DFT results

Fe2Co3Ge [P-3m1, trigonal] was studied in DFT-PBEsol, where its optical constant n at 193 nm equals 1.778.
Pb2SnHf3O9 [Cmmm, orthorhombic] was studied in DFT-r2SCAN (remark: doubtful: two programs disagree under PBEsol), where its optical constant n at 193 nm equals 2.407.
CuCNO [P6_3mc, hexagonal] was studied in DFT-PBEsol, where its optical constant n at 193 nm equals 1.424, its extinction coefficient at 193 nm equals 1.003 and its polarization-averaged long-wavelength refractive index equals 2.066.
Ti4TaGe5 [P4/mmm, tetragonal] was studied in DFT-r2SCAN (remark: doubtful), where its optical constant n at 193 nm equals 1.594.